Simulation summary

With PET-OMat-S (machine-learned potential), we obtain for a neutral manganese monovacancy in tetragonal MnNi5P (P4/mmm) (supercell size: 28 atoms, reference: pure elements) a formation energy of 2.28 eV.
With r2SCAN+rVV10, we obtain for a neutral oxygen monovacancy (3-fold site) in rhombohedral NiBi2PtO6 (R3) (supercell size: 30 atoms, reference: pure elements) (remark: doubtful: it includes the strain energy of another functional's geometry) a formation energy of 2.84 eV.
Calculations on the neutral carbon interstitial in monoclinic Ca2AgGa5 (P21/m) (supercell size: 32 atoms, reference: pure elements) with rev-vdW-DF2 (remark: doubtful: it includes the strain energy of another functional's geometry) yield a formation energy of 2.73 eV.
Calculations on neutral interstitial nitrogen in hexagonal CrN2 (P-6m2) (36-atom simulation cell, N-rich chemical potentials) with r2SCAN+rVV10 yield a formation energy of 7.53 eV.
With BEEF-vdW, we obtain for a neutral titanium antisite on the gallium site in rhombohedral Ti2GaC (R-3m) (supercell size: 28 atoms, reference: pure elements) (remark: doubtful: it includes the strain energy of another functional's geometry) a formation energy of 1.51 eV.
With r2SCAN, we obtain for a neutral cobalt monovacancy (next to 4 Co, 4 Cu and 4 Ru) in orthorhombic RuCo3Cu2 (Amm2) (supercell size: 36 atoms, reference: pure elements) (remark: doubtful) a formation energy of 1.26 eV.
Calculations on a neutral phosphorus monovacancy (3-fold site) in trigonal Al3BN2P2 (P3m1) (supercell size: 32 atoms, reference: pure elements) with r2SCAN-L (remark: doubtful: it includes the strain energy of another functional's geometry) yield a formation energy of 4.23 eV.
With r2SCAN, we obtain for a neutral arsenic monovacancy (site 1 of 3) in monoclinic Y6PAs5 (C2/m) (supercell size: 36 atoms, reference: pure elements) a formation energy of 3.70 eV.
Calculations on a neutral nickel monovacancy (site 1 of 2) in hexagonal NbNi2 (P63/mmc) (36-atom simulation cell, Ni-rich chemical potentials) with r2SCAN yield a formation energy of 1.77 eV.
With PET-OMAD-S (machine-learned potential), we obtain for neutral interstitial zinc in triclinic ZnInGaSe3Te (P1) (supercell size: 35 atoms, reference: pure elements) a formation energy of 0.41 eV.
With r2SCAN, we obtain for a neutral titanium monovacancy (15-fold site) in orthorhombic Ti3AlC (Cmcm) (supercell size: 30 atoms, reference: pure elements) a formation energy of 4.45 eV.
With PET-MAD-S 1.6 (machine-learned potential), we obtain for a neutral platinum antisite on the aluminum site (site 2 of 2) in tetragonal NbPt12Al3 (P4/mmm) (supercell size: 32 atoms, reference: pure elements) a formation energy of 2.94 eV.